Crystal; Space group; System; Theory; Remark; Result; experimental value
Na4SrCS; P-6m2; -; PW91; -; computed band gap 0.00 eV; -
CsAuTe; Pmma; -; PBEsol; without LO-TO splitting; highest zone-center phonon 201 cm-1; -
In4Te2SeS; Cm; -; PBE+D3(BJ); -; volume 31.5 Å³/atom; -
HfZr3O8; I-42m; -; PBE; doubtful; hole mass (harmonic mean over directions) 1.528 m_e; -
ε-InSe; -; -; optB88-vdW; -; bulk modulus 26 GPa; InSe (phase not stated): bulk modulus 24 GPa
GaVC2; P3m1; -; PET-OMAD-S (machine-learned potential); -; volume 11.9 Å³/atom; -
Ga2AlSb3; Imm2; -; PBEsol; -; volume 28.8 Å³/atom; -
TaNb2N3; P-6m2; under biaxial strain of +0.75% in the (0001) plane; PBEsol; -; volume 10.8 Å³/atom; -